Bi3SbTe6 [R-3m], R-3m order with 0% unlike pairs | rev-vdW-DF2 | ΔE vs. R3m order -0.360 meV per atom
HfSn2Te6 [#12], ε_[001] = -1.5%, uniaxial | r²SCAN+D3(BJ) | maximum distance from Sn to its first-shell neighbors 3.019 angstrom
Sc2NiAl3 [#166] | WC | N(E) within ~0.2 eV of EF 0.785 states/eV per atom
C10H6O6 [#15], at p = 3 GPa | r²SCAN+D3(BJ) | lowest zone-center optical phonon frequency (negative if imaginary) 75.71 cm⁻¹